DFT results

an Al0.1875Ga0.8125P0.5Sb0.5/ZnSe0.625S0.375 heterostructure grown on Ge(110) was studied in HSE06 + spin-orbit coupling (remark: this method failed a lab check: barrier for electrons), where its electron barrier from the first layer into the second equals -0.078 eV. Within HSE06 + spin-orbit coupling, a Ge/Ga0.25Al0.75As heterostructure grown on Ge(110) (remark: this method failed a lab check: barrier for electrons) is found to have an electron barrier from the first layer into the second of 0.145 eV. a Cd0.4375Zn0.5625Te/Zn0.4375Cd0.5625Se0.1875Te0.8125 heterostructure grown on Cd0.4375Zn0.5625Te(001) was studied in HSE06 + spin-orbit coupling, where its electron barrier from the first layer into the second equals -0.301 eV, its hole barrier from the first layer into the second equals 0.098 eV, its theoretical first layer's gap equals 1.588 eV and its theoretical second layer's gap equals 1.385 eV. Within HSE06 + spin-orbit coupling, a Sn0.09375Ge0.90625/Si0.21875Ge0.75Sn0.03125 heterostructure grown on Ge(001) is found to have an electron barrier from the first layer into the second of 0.064 eV, a hole barrier from the first layer into the second of 0.316 eV, a theoretical first layer's gap of 0.459 eV and a theoretical second layer's gap of 0.838 eV. Within a dielectric-dependent hybrid + spin-orbit coupling, a SrTiO3/NaNb0.75Ta0.25O3 heterostructure grown on SrTiO3(001) (remark: this method failed a lab check: barrier for electrons) is found to have an electron barrier from the first layer into the second of -0.263 eV. Within a dielectric-dependent hybrid + spin-orbit coupling, a Ba0.5Sr0.5Sn0.25Ti0.75O3/Pb0.5Ca0.5SnO3 heterostructure grown on Ba0.5Sr0.5Sn0.25Ti0.75O3(001) (remark: this method failed a lab check: barrier for electrons) is found to have an electron barrier from the first layer into the second of 0.567 eV. Within HSE06 + spin-orbit coupling, a Si/Sn0.125Ge0.875 heterostructure grown on Ge(110) is found to have an electron barrier from the first layer into the second of 0.255 eV, a hole barrier from the first layer into the second of -0.835 eV, a theoretical first layer's gap of 0.845 eV and a theoretical second layer's gap of 0.266 eV. Within HSE06 + spin-orbit coupling, a GaP0.375As0.625/AlP0.3125As0.6875 heterostructure grown on AlP0.3125As0.6875(001) is found to have an electron barrier from the first layer into the second of -0.304 eV, a hole barrier from the first layer into the second of 0.574 eV, a theoretical first layer's gap of 1.738 eV and a theoretical second layer's gap of 2.008 eV. a KNbO3/SrTi0.75Zr0.25O3 heterostructure grown on KNbO3(001) was studied in a dielectric-dependent hybrid + spin-orbit coupling (remark: this method failed a lab check: barrier for electrons), where its electron barrier from the first layer into the second equals 0.707 eV. Within HSE06 + spin-orbit coupling, a MgSe0.5S0.5/ZnSe0.6875S0.3125 heterostructure grown on GaAs(001) is found to have an electron barrier from the first layer into the second of -0.458 eV, a hole barrier from the first layer into the second of -0.892 eV, a theoretical first layer's gap of 3.804 eV and a theoretical second layer's gap of 2.455 eV. a β-In0.25Al0.75GaO3/β-Al1.5In0.25Ga0.25O3 heterostructure grown on β-Ga2O3(010) was studied in a dielectric-dependent hybrid + spin-orbit coupling, where its electron barrier from the first layer into the second equals 0.465 eV, its theoretical first layer's gap equals 5.541 eV and its theoretical second layer's gap equals 6.176 eV. a Hg0.3125Mg0.6875S0.5Te0.5/In0.25Al0.75As0.1875Sb0.8125 heterostructure grown on InAs(110) was studied in HSE06 + spin-orbit coupling (remark: this method failed a lab check: barrier for electrons), where its electron barrier from the first layer into the second equals 0.636 eV.